| Crystal | Case | Functional | Remark | Result |
|---|---|---|---|---|
| gaseous HfF4(CO) | - | PBE0-D3(BJ) | - | shortest Hf–F bond distance between the central atom and a ligand 1.889 Å; longest center-to-ligand Hf-F distance 1.900 Å; interatomic distance between the central hafnium atom and the carbon atom of the ligand 2.683 Å; IAO partial charge of the central Hf atom 1.89 e; Bader charge of the central Hf atom 2.81 e |
| gaseous [HfF4]2 | - | PBE0-D3(BJ) | - | shortest Hf–F bond distance between the central atom and a ligand 1.884 Å; longest center-to-ligand Hf-F distance 2.187 Å; IAO partial charge of the central Hf atom 1.96 e; Bader charge of the central Hf atom 2.85 e; internuclear distance between the central atoms 3.513 Å |
| gaseous HfF4(py)⁻ | doublet, anion of: tetrafluoro(pyridine)hafnium | ωB97X-D3(BJ) | - | shortest center-to-ligand Hf-F distance 1.952 Å; longest center-to-ligand Hf–F distance 1.983 Å; Hf–N separation 2.172 Å; F-Hf-F bond angle (min.) 92 deg; maximum bond angle θ(F-Hf-F) 174 deg; smallest ∠(F–Hf–N) 87 deg |
| gaseous HfF4(OMe2)⁻ | doublet, anion of: (dimethyl ether)tetrafluorohafnium | ωB97X-D3(BJ) | the ion is at best metastable | shortest center-to-ligand Hf-F distance 1.981 Å; longest center-to-ligand Hf–F distance 2.008 Å; Hf–O separation 2.713 Å; F-Hf-F bond angle (min.) 90 deg; maximum bond angle θ(F-Hf-F) 170 deg; smallest ∠(F–Hf–O) 74 deg |
| gaseous HfF2(NH3)⁻ | doublet, in loosely held pieces, anion of: amminedifluorohafnium | ωB97X-D3(BJ) | - | smallest Hf–F separation 1.976 Å; Hf–N separation 4.198 Å |
| gaseous HfF4(CO)⁻ | doublet, anion of: carbonyltetrafluorohafnium | ωB97X-D3(BJ) | - | shortest center-to-ligand Hf-F distance 1.960 Å; longest center-to-ligand Hf–F distance 1.980 Å; Hf–C separation 2.250 Å; smallest ∠(C–Hf–F) 82 deg; largest C–Hf–F bond angle 126 deg; F-Hf-F bond angle (min.) 94 deg |